Computed values

formula, system, functional, remark, initial-state Al 2p binding-energy shift from the perfect crystal (mean over 2 atoms 4.4 Å from the defect's centre) [eV]
wurtzite AlN, "germanium–germanium defect pair (Ge_Al–Ge_Al), charge state 0", r2SCAN meta-GGA, "such values missed their lab check, which had only other elements", -0.04